Computed values

PBEsol ΔSCF on r2SCAN+rVV10 geometries run on silanol-terminated SiO2 (α-cristobalite, (101) face) with 4.9 single ≡Si–OH sites per nm², C atom (in C9H17HfN2; bonded to H, 2 C and Hf; one of 5 alike) of the adsorbed product of the step O-H* + HfCp(NMe2)3 → O-Hf(C5H5)(NMe2)2* + HNMe2, adsorbed at an areal density of 0.61/nm² (remark: its lab check passed, but had no case like this; the product may have lower forms) finished: BE(C 1s) relative to E_vac of the surface prior to adsorption (single-line experimental calibration) = 290.28 eV
rev-vdW-DF2 run on RuH2(PF3)3* → RuH(PF3)3* + H* on Ru(0001) finished: stretched Ru-H bond length in the TS geometry (bond breaking) = 2.34 Å, rigid-slab imaginary frequency at the first-order saddle point, given as a positive number = 485 cm-1, net charge on the adsorbate at the saddle point (Bader partitioning) = -0.43 e, zero-point vibrational energy correction to the forward reaction barrier = 0.01 eV
r2SCAN meta-GGA run on an extra Ag atom in amorphous Cu50Zr50, relaxed from the largest voids, mean over sites (remark: not checked against measurements; a learned potential made the glass) finished: heat of solution relative to bulk Ag = 0.51 eV
r2SCAN+rVV10 run on an antiparallel bilayer of MoSe2 on WSe2 in AbA CbC stacking, sites lettered from the bottom, anions in capitals, strained to a common lattice, in an applied vertical field D/ε0, positive upward, atoms held fixed (remark: not checked against measurements) finished: energy relative to AbA BaB stacking at -2 V/nm = 21.45 meV per unit cell, energy relative to AbA BaB stacking at -1 V/nm = 21.45 meV per unit cell, energy relative to AbA BaB stacking at -0.4 V/nm = 21.45 meV per unit cell, energy relative to AbA BaB stacking at 0 V/nm = 21.45 meV per unit cell, energy relative to AbA BaB stacking at 0.4 V/nm = 21.44 meV per unit cell, energy relative to AbA BaB stacking at 1 V/nm = 21.44 meV per unit cell
optB88-vdW//rev-vdW-DF2 run on elementary step COOH* + * → CO2* + H* on RuAl(100) with Al termination (remark: not checked against measurements) finished: ΔE of reaction with adsorbates at infinite separation = -0.73 eV
rev-vdW-DF2//r2SCAN+rVV10 run on a-Si3N4 with an areal density of 4.3 per nm² for NH2 and 4.3 per nm² for NH, reaction [C5HF6O2]* + MoCl5 → Cl* + [C5HF6O2]MoCl4 at a full inhibitor layer of hexafluoroacetylacetone (enol) (bound by Hhfac + NH2* → C5HO2F6* + NH3; 1.7 per nm²), slab cell with a surface area of 1.16 nm² (remark: not checked against measurements; a higher saddle may lie on the way; its edge-sharing tetrahedra may be unusually reactive; one patch of a glass that a learned potential made; the slab has a lower form) finished: TS energy relative to separated reactants = 1.81 eV, activation energy Ea referenced to the adsorbed state = 2.30 eV
optB88-vdW//rev-vdW-DF2 run on fragmentation of adsorbed CHOH into CH and OH adspecies on Si-terminated t-MoSi2(112) (remark: not checked against measurements; the surface itself rearranges) finished: ΔE of reaction with adsorbates at infinite separation = -1.96 eV
transition-state theory on rev-vdW-DF2//r2SCAN+rVV10 run on amorphous TiO2 with 4.1 OH per nm², pyridine adsorbed, 1.46 nm² cell (remark: not checked against measurements; one patch of a glass that a learned potential made) finished: kB T² d ln k_des/dT for molecular desorption at 250 °C = 1.09 eV, log10(k_des/s⁻¹) for molecular desorption at 150 °C = 4.1, log10(k_des/s⁻¹) for molecular desorption at 250 °C = 6.6, log10(k_des/s⁻¹) for molecular desorption at 350 °C = 8.3, log10(k_des/s⁻¹) for molecular desorption at 450 °C = 9.5